Y2(CN2)3 in C2/m | HSE06 | theoretical direct band gap 3.78 eV
NaZnSiO4H in P212121, no. 19 | HSE06 | theoretical direct band gap 5.38 eV
Fr2Te in P63/mmc | HSE06 | theoretical direct band gap 2.01 eV
Y2Zr2O7 in Pm | r²SCAN | theoretical direct band gap 3.85 eV
Be13C5N2 in P4/mmm, no. 123 | HSE06 | theoretical direct band gap 2.40 eV
Bi2RuO7 (bismuth ruthenium oxide) in Ima2, no. 46 | r2SCAN+rVV10 | theoretical direct band gap 0.14 eV
BiVTcO6 (bismuth vanadium technetium oxide) in P1, no. 1 | HSE06 | theoretical direct band gap 2.70 eV | ρ_calc 5.66 g/cm^3 | decomposition energy ΔE_d (compound minus competing phases) 135 meV/atom
Sn3Zn11Ge4Sb2Te10 in I-4m2, no. 119 | HSE06 | theoretical direct band gap 0.27 eV | theoretical energy gap including spin-orbit interaction 0.20 eV
Ca2SBr2 in Pnma, no. 62 | HSE06 | theoretical direct band gap 3.65 eV
MnTlCs2Br3Cl3 in I4/mmm, no. 139 | HSE06 | theoretical direct band gap 0.93 eV
SnNb2O6 (tin niobium oxide) in C2/c, no. 15 | HSE06 | theoretical direct band gap 2.63 eV
Pt2TeSe4 in P-1, no. 2, nonmagnetic calculation | r2SCAN+rVV10 | theoretical direct band gap 0.30 eV
Mg2BiSe3F in P-1, no. 2 | r2SCAN+rVV10 | theoretical direct band gap 1.31 eV
Fe3V2O8 in P-1 | r2SCAN+U | theoretical direct band gap 0.80 eV
Cs2FeVSe4 (cesium iron vanadium selenide) in P4222, no. 93 | HSE06 | theoretical direct band gap 2.04 eV
Na5ReO6 (sodium rhenium oxide) in C2/m, no. 12 | r2SCANh | theoretical direct band gap 3.57 eV | theoretical energy gap including spin-orbit interaction 3.48 eV | ρ_calc 4.68 g/cm^3 | decomposition energy ΔE_d (compound minus competing phases) -114 meV/atom